DFT results

We ran r2SCAN+rVV10 on an isolated W atom adsorbed on Ru(0001) covered by two pseudomorphic Pd overlayers (remark: the added element's arrangement is assumed) and found that its energy change on swapping places with a surface atom is -3.176 eV.

We ran r2SCAN+rVV10 on a single copper adatom on Al(111) whose surface layer is a quarter Ge (remark: the adatom is metastable, as it's lower once it enters or rearranges the surface; the added element's arrangement is assumed) and found that its energy change on swapping places with a surface atom is -1.178 eV.